Computed values

BaAl3Ge in I4mm was studied in r2SCAN meta-GGA, where its ⟨q_Bader⟩(Ba) equals 1.16 e, its ⟨q_Bader⟩(Al) equals 0.28 e and its ⟨q_Bader⟩(Ge) equals -2.00 e.

Within r2SCAN meta-GGA, Sr3InSn3 in C2/m is found to have a ⟨q_Bader⟩(Sr) of 1.33 e, a ⟨q_Bader⟩(In) of -0.36 e and a ⟨q_Bader⟩(Sn) of -1.22 e.

Y8CTe4S3 in R-3m was studied in r2SCAN meta-GGA, where its ⟨q_Bader⟩(Y) equals 1.69 e, its ⟨q_Bader⟩(C) equals -2.54 e, its ⟨q_Bader⟩(Te) equals -1.42 e and its ⟨q_Bader⟩(S) equals -1.76 e.

Within r2SCAN+U, NaCeSn2Br8 in P2/m is found to have a ⟨q_Bader⟩(Na) of 0.88 e, a ⟨q_Bader⟩(Ce) of 2.00 e, a ⟨q_Bader⟩(Sn) of 1.23 e and a ⟨q_Bader⟩(Br) of -0.67 e.

Within r2SCAN meta-GGA, Co2Ga9 in P2_1/c is found to have a ⟨q_Bader⟩(Co) of -0.57 e and a ⟨q_Bader⟩(Ga) of 0.13 e.

UMnGa5 in P4/mmm was studied in r2SCAN meta-GGA, where its ⟨q_Bader⟩(U) equals 1.21 e, its ⟨q_Bader⟩(Mn) equals 0.21 e and its ⟨q_Bader⟩(Ga) equals -0.28 e.

Within r2SCAN+rVV10, Cs2TlIn3I6 in C2/m is found to have a ⟨q_Bader⟩(Cs) of 0.80 e, a ⟨q_Bader⟩(Tl) of 0.59 e, a ⟨q_Bader⟩(In) of 0.62 e and a ⟨q_Bader⟩(I) of -0.67 e.

Zr3Ta in Cmcm was studied in r2SCAN meta-GGA, where its ⟨q_Bader⟩(Zr) equals 0.55 e and its ⟨q_Bader⟩(Ta) equals -1.65 e.

CdPuF6 in R-3m was studied in r2SCAN+U, where its ⟨q_Bader⟩(Cd) equals 1.58 e, its ⟨q_Bader⟩(Pu) equals 2.79 e and its ⟨q_Bader⟩(F) equals -0.73 e.

KCa2Fe4As4F2 in I4/mmm was studied in r2SCAN meta-GGA, where its ⟨q_Bader⟩(K) equals 0.80 e, its ⟨q_Bader⟩(Ca) equals 1.59 e, its ⟨q_Bader⟩(Fe) equals 0.53 e, its ⟨q_Bader⟩(As) equals -1.09 e and its ⟨q_Bader⟩(F) equals -0.86 e.

Within r2SCAN meta-GGA, Hf6MnRu5 in Immm is found to have a ⟨q_Bader⟩(Hf) of 1.51 e, a ⟨q_Bader⟩(Mn) of -0.84 e and a ⟨q_Bader⟩(Ru) of -1.64 e.

Zr2CuAs4 in P-4m2 was studied in r2SCAN meta-GGA, where its ⟨q_Bader⟩(Zr) equals 1.72 e, its ⟨q_Bader⟩(Cu) equals 0.05 e and its ⟨q_Bader⟩(As) equals -0.87 e.

Within r2SCAN meta-GGA, V3Zn in Cmmm is found to have a ⟨q_Bader⟩(V) of 0.17 e and a ⟨q_Bader⟩(Zn) of -0.52 e.

Within r2SCAN+U, Cs2RbCrO4 in C2 is found to have a ⟨q_Bader⟩(Cs) of 0.85 e, a ⟨q_Bader⟩(Rb) of 0.86 e, a ⟨q_Bader⟩(Cr) of 2.06 e and a ⟨q_Bader⟩(O) of -1.15 e.

Within r2SCAN meta-GGA, Mn(BH4)2 in I4_1/acd is found to have a ⟨q_Bader⟩(Mn) of 1.40 e, a ⟨q_Bader⟩(B) of 1.77 e and a ⟨q_Bader⟩(H) of -0.62 e.

Sr2NiO3Cl in P4/nmm was studied in r2SCAN+U, where its ⟨q_Bader⟩(Sr) equals 1.60 e, its ⟨q_Bader⟩(Ni) equals 1.35 e, its ⟨q_Bader⟩(O) equals -1.25 e and its ⟨q_Bader⟩(Cl) equals -0.81 e.